DFT results

DFT-r2SCAN predicts that He bound to the C vacancy in tantalum carbide (TaC) (Fm-3m) (He coordinated by 3 Ta and 3 C) (remark: not checked against measurements) has an E_b of interstitial He to the vacancy (no ZPE, E_b > 0 for attraction) of 2.04 eV and an interstitial He–vacancy binding energy including zero-point energy (positive = attractive) of 2.10 eV.